Computed values

Crystal; Case; Theory; Remark; Shortest bond length O-Mo [Å]; Longest bond length O-Mo [Å]; Bond length O-Hf (to the adsorbate) [Å]
Mo(110), with half a layer of O in threefold hollows (2×1); "surface O atom (bonded to 3 Mo, and to Hf of the adsorbate; 0.1 Å above the adsorbate-free surface's top heavy atom; one of 2 alike) beside intact adsorbed HfCl4, coverage 0.89 per nm²"; r2SCAN+rVV10; at best metastable, as a reacted form is lower; 2.11; 2.14; 2.19